First-principles data

PBEsol on r2SCAN+rVV10 geometries run on Pt(111)/Pca2_1-Hf0.5Zr0.5O2(111)/Pt(111) junction in short circuit, 6 cation planes thick, ordered alloy, fcc Pt strained to fit the film, abrupt single-domain model, polarization counted from cubic fluorite, with Si in place of all the outermost cations at its top interface, polarized toward the top interface (remark: not checked against measurements; an electrode reconstructed; rough, as the potential in the film isn't linear) finished: electric field across the film thickness (negative when opposing the polarisation) = -2.7 MV/cm